Task: estimate the DFT-HSE06 result for Ir4CuAlGa2 in Amm2.
Answer: density of electronic states g(E) within roughly 0.4 eV on either side of the Fermi level 0.222 states/eV per atom and mixing enthalpy with respect to I4/mmm Ir₄CuGa₃ and I4/mmm Ir₄CuAl₃ 3.060 meV per atom

Task: estimate the DFT-r2SCAN result for Ti substituting for Hf in MgHfBi in I4/mmm (1 in 10).
Answer: density of electronic states g(E) within roughly 0.4 eV on either side of the Fermi level 0.431 states/eV per atom

Q: What does MS-B86bl give for Sc₂Pt₅Ge in Pbam?
A: The density of electronic states g(E) within roughly 0.4 eV on either side of the Fermi level is 0.546 states/eV per atom.

Task: estimate the MS0 result for neutral Zr_Pt (next to 6 Te) in ZrPt₂S₂Te₄ in P3m1 (36-atom cell).
Answer: density of electronic states g(E) within roughly 0.4 eV on either side of the Fermi level 0.318 states/eV per atom

Q: What does DFT-r2SCAN give for neutral Vac_Pd (site 4 of 4) in ZrPd₉Sb₂ in P4/mmm (24-atom cell)?
A: The density of electronic states g(E) within roughly 0.4 eV on either side of the Fermi level is 0.472 states/eV per atom.

Task: estimate the vdW-DF3-opt1 result for neutral Nbᵢ in Y₂Nb₂C₃ in P-1 (35-atom cell).
Answer: density of electronic states g(E) within roughly 0.4 eV on either side of the Fermi level 0.482 states/eV per atom

Q: What does rMS-RPBEl give for InSnSb in F-43m (remark: doubtful)?
A: The density of electronic states g(E) within roughly 0.4 eV on either side of the Fermi level is 0.358 states/eV per atom.

Q: What does rVV10 give for neutral Vac_S (site 7 of 10) in TiSn₃NbS₁₀ in P3m1 (45-atom cell)?
A: The density of electronic states g(E) within roughly 0.4 eV on either side of the Fermi level is 0.254 states/eV per atom.

Q: What does HSE03 give for neutral Al_Y (next to 6 B, 12 Ni and 2 Y) in YNi₃AlB in P6/mmm (36-atom cell)?
A: The density of electronic states g(E) within roughly 0.4 eV on either side of the Fermi level is 0.441 states/eV per atom.

Q: What does DFT-HSE06 give for ordered NiSi₀.₅Ge₀.₅ in P2₁?
A: The density of electronic states g(E) within roughly 0.4 eV on either side of the Fermi level is 0.265 states/eV per atom.

Q: What does DFT-r2SCAN give for neutral Ag_Cu in L12 AgCu₃ (32-atom cell)?
A: The density of electronic states g(E) within roughly 0.4 eV on either side of the Fermi level is 0.291 states/eV per atom.

Task: estimate the DFT-PBEsol result for V₃Al in P4/mmm.
Answer: density of electronic states g(E) within roughly 0.4 eV on either side of the Fermi level 0.867 states/eV per atom

Q: What does DFT-HSE06 give for Y₃PtPd₂In₃ in P31m?
A: The density of electronic states g(E) within roughly 0.4 eV on either side of the Fermi level is 0.547 states/eV per atom.

Task: estimate the DFT-HSE06 result for Ag substituting for Ni (12-fold site) in Ni5InP in P4/mmm (1 in 20).
Answer: density of electronic states g(E) within roughly 0.4 eV on either side of the Fermi level 0.210 states/eV per atom

Q: What does DFT (LDA) give for Nb₆FePd in Pm-3?
A: The density of electronic states g(E) within roughly 0.4 eV on either side of the Fermi level is 0.975 states/eV per atom.

Task: estimate the DFT-r2SCAN result for neutral Vac_Al (site 5 of 6) in Ir₃RhAl₆ in P3m1 (30-atom cell).
Answer: density of electronic states g(E) within roughly 0.4 eV on either side of the Fermi level 0.466 states/eV per atom